Calculations on a (100)-oriented Sb2Sr2Zn surface (Cmc21) (4.6 Å slab) with r²SCAN yield a surface energy σ of 0.64 J/m^2.
With rVV10, we obtain for an ultrathin sheet of ordered HfSe1.5Te0.5 (Pm) (1L nanosheet) a cleaving energy of 0.38 J/m^2.
Calculations on a (110)-oriented CaI4Li2 surface (C2/m) (17.3 Å slab) with HSE06 yield a theoretical minimum direct energy gap of 4.960 eV.
Calculations on the (100) surface of Li2CN2 (I4/mmm) (7.3 Å film) with PBE0@PBE yield an ionization potential (IP) of 6.08 eV.
With LDA, we obtain for ordered KI0.5Cl0.5 (P4/mmm) an incompressibility of 18 GPa.
Calculations on a neutral phosphorus vacancy (site 1 of 4) in As4GaIn7P4 (R3m) (simulation box of 48 atoms) with r²SCAN yield an average nearest-neighbor outward relaxation at the defect site of -0.247 angstrom and a maximum atomic displacement in the host lattice of 0.406 angstrom.
With PBEsol+D3, we obtain for neutral antisite zinc on the selenium sublattice (site 2 of 3) in ordered ZnS0.5Se0.5 (P1) (simulation box of 36 atoms) (remark: doubtful: a missing or small moment may come from starting with too little spin, or none) a total magnetic moment per cell of 0.000 μB and a highest spin magnetic moment among all atomic sites of 0.000 μB.
With vdW-DF3-opt2, we obtain for Ag2SnTe3 (Cc) a theoretical E_LUMO − E_HOMO of 0.061 eV.